trigonal AlIn2N3 (P-3m1), ε_[0001] = +1.2%, uniaxial | PBEsol | average transverse strain -0.221 %
6H-SiC (P6_3mc), ε_[0001] = +1.5%, uniaxial | PBEsol | average transverse strain -0.132 %
ScAlN2 (R3m), +1.6% uniaxial strain along [1-100] | PBEsol | average transverse strain -0.449 %
rhombohedral B2AsSb (R3m), ε_[0001] = +1.5%, uniaxial | PBEsol | average transverse strain -0.181 %
Sc2GaN3 (I4/mmm), -4.5% uniaxial strain along [001] | PBEsol | average transverse strain 1.488 %
HfSiC2 (R3m), -1% uniaxial strain along [0001] | r2SCAN | average transverse strain 0.255 %
hcp Cd, ε_[0001] = +1.6%, uniaxial | PBEsol | average transverse strain -0.134 %
trigonal ZnMgO2 (P3m1), ε_[0001] = +3%, uniaxial | PBEsol | average transverse strain -0.902 %